Formula & Case & Method & Remark & Result \\
\hline
amorphous In-Zn-O with In:Zn = 1:3 & In atom (bonded to 5 O; 3.29 Å from the defect) at an O vacancy holding two H (charge +2; as one H on metal and a hydroxyl; the missing O was bonded to 1 In and 3 Zn; nearest metals In at 1.9 Å, Zn at 2.2 Å, Zn at 2.2 Å, Zn at 2.3 Å and In at 3.3 Å) & r2SCAN & such values missed their lab check, which had only other elements; a learned potential made the glass & indium-115 quadrupolar coupling C_Q 290 MHz; electric field gradient asymmetry parameter 0.70 \\
amorphous In-Zn oxide (In:Zn = 1:2) & In atom (bonded to 5 O at 2.04 to 2.28 Å), defect-free, quenched sample 5 & LAK on r2SCAN geometries & such values missed their lab check, which had only other elements; a learned potential made the glass; the sign means little, as η is near 1 & indium-115 quadrupolar coupling C_Q -284 MHz \\
amorphous In-Ga-Zn oxide (In:Ga:Zn = 3:1:1) & In atom (bonded to 6 O; to 5 O without the defect; 3.73 Å from the defect) at an O vacancy (charge 0; the missing O was bonded to 2 In and 2 Zn; nearest metals Zn at 1.5 Å, In at 1.9 Å, In at 2.3 Å, Zn at 2.3 Å and Zn at 3.5 Å) & LAK on r2SCAN geometries & such values missed their lab check, which had only other elements; a learned potential made the glass; it may ionize in a larger cell & indium-115 quadrupolar coupling C_Q 292 MHz \\
amorphous In-Ga-O with In:Ga = 1:1 & In atom (bonded to 6 O; 3.56 Å from the defect) at interstitial H (charge -1; as a hydroxyl; nearest metals Ga at 2.3 Å, Ga at 2.5 Å, In at 2.5 Å, In at 3.2 Å and In at 3.2 Å) & r2SCAN & such values missed their lab check, which had only other elements; a learned potential made the glass; metals trap two of the electrons, and in HSE06 such forms are almost never as stable as charge +1; includes a lasting rearrangement of the glass & indium-115 quadrupolar coupling C_Q -287 MHz; electric field gradient asymmetry parameter 0.87 \\
amorphous oxide with a metal composition of In:Ga:Zn = 4:1:1 & In atom (with a share of the trapped electrons; neighbours O at 2.10, 2.14 and 2.15 Å; nearest metal Zn at 2.63 Å; 2.47 Å from the defect) at interstitial H (charge -1; as a hydroxyl; nearest metals Zn at 2.4 Å, In at 2.5 Å, Zn at 2.7 Å, In at 2.8 Å and In at 3.0 Å) & r2SCAN & such values missed their lab check, which had only other elements; a learned potential made the glass; it may ionize in a larger cell; metals trap two of the electrons, and in HSE06 such forms are almost never as stable as charge +1 & indium-115 quadrupolar coupling C_Q -331 MHz; electric field gradient asymmetry parameter 0.34 \\
amorphous oxide with a metal composition of In:Ga:Zn = 2:1:2 & In atom (bonded to 5 O at 2.04 to 2.20 Å), melt-quench model no. 6, without defects & LAK on r2SCAN geometries & such values missed their lab check, which had only other elements; a learned potential made the glass & indium-115 quadrupolar coupling C_Q 244 MHz \\
amorphous In-Ga-O with In:Ga = 3:1 & In atom (bonded to 6 O at 2.12 to 2.26 Å), melt-quench model no. 8, without defects & r2SCAN with semicore states & such values missed their lab check, which had only other elements; a learned potential made the glass & indium-115 quadrupolar coupling C_Q 162 MHz \\
amorphous oxide with a metal composition of In:Ga:Zn = 1:1:2 & In atom (bonded to 5 O at 2.10 to 2.17 Å), melt-quench model no. 8, without defects & LAK on r2SCAN geometries & such values missed their lab check, which had only other elements; a learned potential made the glass & indium-115 quadrupolar coupling C_Q 153 MHz \\
amorphous In-Ga-Zn oxide (In:Ga:Zn = 5:1:3) & In atom (bonded to 7 O at 2.18 to 2.57 Å), defect-free, quenched sample 5 & LAK on r2SCAN geometries & such values missed their lab check, which had only other elements; a learned potential made the glass; the sign means little, as η is near 1 & indium-115 quadrupolar coupling C_Q 131 MHz \\
amorphous oxide with a metal composition of In:Ga:Zn = 5:1:6 & In atom (bonded to 4 O; to 5 O without the defect; 2.48 Å from the defect) at an O vacancy (charge +2; the missing O was bonded to 3 In and 1 Ga; nearest metals In at 2.4 Å, In at 2.5 Å, Ga at 2.6 Å, In at 2.8 Å and Zn at 3.4 Å) & HSE06 on r2SCAN geometries & such values missed their lab check, which had only other elements; a learned potential made the glass & indium-115 quadrupolar coupling C_Q -230 MHz \\
amorphous In-Zn-O with In:Zn = 2:1 & In atom (bonded to 6 O at 2.07 to 2.57 Å), melt-quench model no. 4, without defects & LAK on r2SCAN geometries & such values missed their lab check, which had only other elements; a learned potential made the glass; the sign means little, as η is near 1 & indium-115 quadrupolar coupling C_Q 172 MHz \\
amorphous In-Zn-O with In:Zn = 5:1 & In atom (bonded to 6 O; 3.77 Å from the defect) at an O vacancy holding one H (charge +1; as H on metal; the missing O was bonded to 4 In; nearest metals In at 2.1 Å, In at 2.2 Å, In at 2.2 Å, In at 2.4 Å and In at 3.8 Å) & HSE06 on r2SCAN geometries & such values missed their lab check, which had only other elements; a learned potential made the glass; includes a lasting rearrangement of the glass & indium-115 quadrupolar coupling C_Q 147 MHz \\
amorphous oxide with a metal composition of In:Ga:Zn = 10:1:1 & In atom (bonded to 6 O at 2.04 to 2.53 Å), melt-quench model no. 5, without defects & r2SCAN with semicore states & such values missed their lab check, which had only other elements; a learned potential made the glass & indium-115 quadrupolar coupling C_Q -328 MHz \\
amorphous In-Ga-O with In:Ga = 1:2 & In atom (bonded to 6 O; 3.35 Å from the defect) at interstitial H (charge -1; as H on metal; nearest metals Ga at 1.7 Å, Ga at 1.9 Å, In at 3.3 Å, Ga at 3.4 Å and Ga at 3.4 Å) & LAK on r2SCAN geometries & such values missed their lab check, which had only other elements; a learned potential made the glass; usually not the lowest form at this charge; the sign means little, as η is near 1 & indium-115 quadrupolar coupling C_Q -206 MHz \\
amorphous oxide with a metal composition of In:Ga:Zn = 1:4:1 & In atom (bonded to 5 O at 2.09 to 2.16 Å), melt-quench model no. 8, without defects & LAK on r2SCAN geometries & such values missed their lab check, which had only other elements; a learned potential made the glass & indium-115 quadrupolar coupling C_Q 118 MHz \\
amorphous In-Zn-O with In:Zn = 1:1 & In atom (bonded to 7 O at 2.21 to 2.36 Å), melt-quench model no. 7, without defects & r2SCAN with semicore states & such values missed their lab check, which had only other elements; a learned potential made the glass & indium-115 quadrupolar coupling C_Q 148 MHz \\
amorphous In-Ga-O with In:Ga = 1:5 & In atom (bonded to 6 O; 2.56 Å from the defect) at interstitial H (charge -1; as a hydroxyl; nearest metals Ga at 2.2 Å, In at 2.6 Å, Ga at 2.8 Å, Ga at 2.8 Å and Ga at 3.1 Å) & LAK on r2SCAN geometries & such values missed their lab check, which had only other elements; a learned potential made the glass; metals trap two of the electrons, and in HSE06 such forms are almost never as stable as charge +1; includes a lasting rearrangement of the glass; the sign means little, as η is near 1 & indium-115 quadrupolar coupling C_Q -110 MHz \\
a-In2O3 & In atom (bonded to 5 O at 2.04 to 2.19 Å), melt-quench model no. 7, without defects & r2SCAN with semicore states & such values missed their lab check, which had only other elements; a learned potential made the glass & indium-115 quadrupolar coupling C_Q -184 MHz \\
amorphous In-Ga-O with In:Ga = 2:1 & In atom (bonded to 7 O; to 6 O without the defect; 3.50 Å from the defect) at interstitial H (charge -1; as a hydroxyl; nearest metals In at 2.5 Å, Ga at 2.7 Å, In at 2.8 Å, In at 2.8 Å and Ga at 2.9 Å) & r2SCAN & such values missed their lab check, which had only other elements; a learned potential made the glass; it may ionize in a larger cell; metals trap two of the electrons, and in HSE06 such forms are almost never as stable as charge +1; includes a lasting rearrangement of the glass & indium-115 quadrupolar coupling C_Q 172 MHz; electric field gradient asymmetry parameter 0.41 \\
amorphous In-Zn oxide (In:Zn = 1:5) & In atom (bonded to 5 O at 2.12 to 2.18 Å), defect-free, quenched sample 3 & r2SCAN with semicore states & such values missed their lab check, which had only other elements; a learned potential made the glass; the sign means little, as η is near 1 & indium-115 quadrupolar coupling C_Q 167 MHz \\
amorphous oxide with a metal composition of In:Ga:Zn = 3:2:1 & In atom (bonded to 4 O and 1 H; to 5 O without the defect; 1.90 Å from the defect) at an O vacancy holding one H (charge +1; as H on metal; the missing O was bonded to 1 In, 1 Ga and 2 Zn; nearest metals In at 2.0 Å, Zn at 2.1 Å, Zn at 2.3 Å, Ga at 2.5 Å and In at 3.6 Å) & HSE06 on r2SCAN geometries & such values missed their lab check, which had only other elements; a learned potential made the glass; includes a lasting rearrangement of the glass & indium-115 quadrupolar coupling C_Q -113 MHz \\
amorphous oxide with a metal composition of In:Ga:Zn = 2:1:3 & In atom (bonded to 6 O at 2.15 to 2.30 Å), melt-quench model no. 4, without defects & r2SCAN with semicore states & such values missed their lab check, which had only other elements; a learned potential made the glass & indium-115 quadrupolar coupling C_Q 186 MHz \\
amorphous oxide with a metal composition of In:Ga:Zn = 1:3:6 & In atom (bonded to 5 O; 3.75 Å from the defect) at an O vacancy (charge 0; the missing O was bonded to 1 Ga and 3 Zn; nearest metals Ga at 1.6 Å, Zn at 1.7 Å, Zn at 1.8 Å, Zn at 2.7 Å and Zn at 3.0 Å) & LAK on r2SCAN geometries & such values missed their lab check, which had only other elements; a learned potential made the glass & indium-115 quadrupolar coupling C_Q 250 MHz \\
amorphous oxide with a metal composition of In:Ga:Zn = 2:3:1 & In atom (bonded to 5 O; 2.66 Å from the defect) at interstitial H (charge +1; as a hydroxyl; nearest metals Ga at 2.5 Å, In at 2.7 Å, In at 2.9 Å, Zn at 3.1 Å and Ga at 3.1 Å) & LAK on r2SCAN geometries & such values missed their lab check, which had only other elements; a learned potential made the glass; the sign means little, as η is near 1 & indium-115 quadrupolar coupling C_Q -170 MHz \\